TiNbAl6 (space group Cmmm), Sn incorporated on the Al sublattice (site 2 of 3), doped with 16.7% tin / DFT (PBE) / N(E) within ~0.4 eV of E_F: 0.279 states/eV per atom
SnSi9C2 (space group Cm) / DFT (PBE) / N(E) within ~0.4 eV of E_F: 0.121 states/eV per atom
NbWTeS3, sheet / DFT (PBE) (remark: doubtful) / N(E) within ~0.4 eV of E_F: 0.506 states/eV per atom
Ti5Ga4 (space group P63/mcm), neutral Ti vacancy defect (14-fold site), 36-site supercell / DFT (r2SCAN) / N(E) within ~0.4 eV of E_F: 0.947 states/eV per atom